At the r2SCAN level, AlB2-type TiB2 [P6/mmm] shows a ρph(300 K) along the most conductive axis of 6.21 micro-ohm cm. According to r2SCAN, YMoN3 [C2/c] has a largest principal value of the r2SCAN BTE lattice thermal conductivity tensor at room temperature of 8.63 W/m-K. According to r2SCAN+U, Ba2AlV2F11 [#145] has a bulk elastic modulus of 58 GPa. According to r2SCAN, Li2ZnSi [#194] has a r.m.s. velocity on the Fermi surface of 7.74 10⁵ m/s, an ωp,a of 3.40 eV, a plasma frequency along the b axis of 3.40 eV and an intraband plasma frequency for c-axis polarisation of 1.74 eV.